- Ta4CoNi (P4/mcc): r²SCAN magnitude of the Co quadrupole coupling constant 8.19 MHz, frequency of the uppermost Co NQR line 1.75 MHz, electric field gradient V_zz at Ni 3.77 ×10²¹ V/m², nickel electric field gradient (EFG) asymmetry parameter 0.00, magnitude of the Ni quadrupole coupling constant 14.8 MHz, frequency of the uppermost Ni NQR line 7.38 MHz
- ZrMnAu6 (C2/m): r²SCAN magnitude of the Mn quadrupole coupling constant 3.39 MHz, frequency of the uppermost Mn NQR line 0.917 MHz